Calculated properties

At the r2SCAN level, TaTiO4 [P2_1/c] shows a net magnetic moment μ of 0.17 Bohr magnetons per atom. According to LDA, a (111)-oriented surface of Pt3V [Pm-3m] (4.5 Å film) has a net magnetic moment μ of 0.00 Bohr magnetons per atom.